PBEsol gives alpha-CTa2 in P-3m1 an average DOS within approximately ±0.2 eV of the Fermi level of 0.237 states/eV per atom and an average electron speed at the Fermi level of 4.443 10⁵ m/s.
HSE06 predicts that Hg$_2$PoTe in P4/mmm, No. 123 (+2% strain applied along the [110] axis) has an average DOS within approximately ±0.2 eV of the Fermi level of 0.472 states/eV per atom, an average electron speed at the Fermi level of 7.834 10⁵ m/s, an energy relative to the unstrained structure of 2.612 meV per atom and a uniaxial stress σ (positive in tension) of 1.473 GPa.